Calculated properties

## a-InZnO (In:Zn = 1:3), Zn atom (bonded to 4 O at 1.98 to 2.05 Å) (the lower in coupling of 2 such), defect-free, quenched sample 7
LAK on r²SCAN geometries results
remark: such values missed their lab check; a learned potential made the glass
C_Q(⁶⁷Zn): 22.0 MHz

## a-GaZnO (Ga:Zn = 2:1), Zn atom (bonded to 4 O at 1.89 to 1.99 Å), defect-free, quenched sample 6
LAK on r²SCAN geometries results
remark: such values missed their lab check; a learned potential made the glass
C_Q(⁶⁷Zn): 17.6 MHz

## amorphous In-Zn oxide (In:Zn = 1:2), Zn atom (bonded to 4 O; 3.51 Å from the defect) at an O vacancy (charge +2; the missing O was bonded to 1 In and 3 Zn; nearest metals Zn at 2.5 Å, In at 2.8 Å, Zn at 2.9 Å, Zn at 3.0 Å and Zn at 3.1 Å)
r2SCAN results
remark: such values missed their lab check; a learned potential made the glass
C_Q(⁶⁷Zn): 10.7 MHz
EFG asymmetry parameter η: 0.76

## amorphous oxide with a metal composition of In:Ga:Zn = 1:3:6, Zn atom (neighbours O at 1.90, 1.93 and 2.08 Å; H at 1.68 Å; nearest metal Ga at 3.05 Å; 1.68 Å from the defect) at an O vacancy with one H 4.0 Å away (charge -1; as H on metal; the missing O was bonded to 2 Ga and 2 Zn; the metals nearest to the vacant site are Ga at 1.3 Å, Zn at 1.8 Å, Zn at 2.0 Å, Zn at 3.1 Å and Ga at 3.6 Å)
HSE06 on r²SCAN geometries results
remark: such values missed their lab check; a learned potential made the glass; metals trap two of the electrons, and in HSE06 such forms are almost never as stable as charge +1; includes a lasting rearrangement of the glass
C_Q(⁶⁷Zn): -18.0 MHz
EFG asymmetry parameter η: 0.47

## amorphous Ga-Zn oxide (Ga:Zn = 1:2), Zn atom (bonded to 5 O; 3.97 Å from the defect) at an O vacancy holding two H (charge +2; as one H on metal and a hydroxyl; the missing O was bonded to 1 Ga and 3 Zn; nearest metals Ga at 1.7 Å, Zn at 2.1 Å, Zn at 2.3 Å, Zn at 2.9 Å and Ga at 3.4 Å)
HSE06 on r²SCAN geometries results
remark: such values missed their lab check; a learned potential made the glass
C_Q(⁶⁷Zn): -17.8 MHz

## amorphous oxide with a metal composition of In:Ga:Zn = 1:2:1, Zn atom (bonded to 4 O; 2.96 Å from the defect) at interstitial H (charge -1; as H on metal; nearest metals Ga at 1.6 Å, Ga at 2.7 Å, Zn at 2.7 Å, Zn at 3.0 Å and Zn at 3.3 Å)
r2SCAN results
remark: such values missed their lab check; a learned potential made the glass; usually not the lowest form at this charge
C_Q(⁶⁷Zn): 18.5 MHz
EFG asymmetry parameter η: 0.47

## amorphous In-Zn oxide (In:Zn = 1:5), Zn atom (bonded to 4 O; 3.37 Å from the defect) at an O vacancy holding one H (charge -1; as H on metal; the missing O was bonded to 2 In and 2 Zn; nearest metals Zn at 1.8 Å, Zn at 2.0 Å, In at 2.3 Å, In at 2.7 Å and Zn at 3.4 Å)
HSE06 on r²SCAN geometries results
remark: such values missed their lab check; a learned potential made the glass; it may ionize in a larger cell; metals trap two of the electrons, and in HSE06 such forms are almost never as stable as charge +1
C_Q(⁶⁷Zn): 14.4 MHz

## amorphous Ga-Zn oxide (Ga:Zn = 1:5), Zn atom (bonded to 4 O; 3.33 Å from the defect) at an O vacancy holding one H (charge -1; as H on metal; the missing O was bonded to 1 Ga and 3 Zn; nearest metals Zn at 1.6 Å, Zn at 2.2 Å, Zn at 2.2 Å, Ga at 2.3 Å and Zn at 3.3 Å)
LAK on r²SCAN geometries results
remark: such values missed their lab check; a learned potential made the glass; it may ionize in a larger cell; metals trap two of the electrons, and in HSE06 such forms are almost never as stable as charge +1
C_Q(⁶⁷Zn): 26.3 MHz